compound & symmetry & case & theory & remark & ledge formation energy per edge repeat unit [meV] & step line energy [meV/Å] \\
\hline
Ru & P63/mmc & close-packed steps (A and B in turn) on the (0001) surface, unreconstructed, one layer high, from the vicinal (0 1 -1 12) surface with terraces 14.0 Å wide, mean of two alternating steps & DFT (PBEsol) & the same calculation in r2SCAN+rVV10 missed its lab check; not converged with the slab's thickness or the k-mesh & 615 & 229.0 \\